First-principles data

* Ce2PuO6 in P-3m1: r²SCAN density 8.60 g/cm³
* BaPa2O6 in P-3m1: r²SCAN electronic permittivity by r2SCAN 4.84